Simulation summary

Crystal	System	Theory	Remark	Result
bare monoclinic ZrO2(-111)	ordered monolayer of the thiol C6H6S (R-SH → RS* + H*, R = phenyl, H* on a surface anion)	r2SCAN+rVV10 on rev-vdW-DF2 geometries	this kind of calculation missed its lab check; at one density or more, protons moved, so the layer isn't quite the equation's product	molecular surface concentration (2.25 or 4.51, whichever has the lower energy per molecule) 2.25 molecules/nm²
unfunctionalized Cu2O(111)	ordered monolayer of the phosphonic acid C4H11O3P (R-PO(OH)2 → RPO3H* + H*, R = butyl, H* on a surface anion)	rev-vdW-DF2	this kind of calculation missed its lab check; a non-stoichiometric surface may be more stable; at one density or more, not every molecule is bonded to the surface; at one density or more, protons moved, so the layer isn't quite the equation's product; at one density or more, includes a rearrangement of the surface	molecular surface concentration (3.23 or 4.84, whichever has the lower energy per molecule) 3.23 molecules/nm²
bare W(110) substrate	ordered monolayer of the thiol C12H26S (R-SH → RS* + ½ H2, R = dodecyl)	r2SCAN+rVV10 on rev-vdW-DF2 geometries	this kind of calculation missed its lab check	surface density that minimises the energy per adsorbed molecule (3.54, 4.04 and 4.72 compared) 4.04 molecules/nm²
bare Mo(110)	ordered monolayer of the carboxylic acid C12H24O3 (R-COOH → RCOO* + ½ H2, R = 11-hydroxyundecyl)	BEEF-vdW on rev-vdW-DF2 geometries	this kind of calculation missed its lab check; at one density or more, a carboxylate has bent over, and binds through its carbon too	surface density that minimises the energy per adsorbed molecule (3.58, 4.09 and 4.77 compared) 3.58 molecules/nm²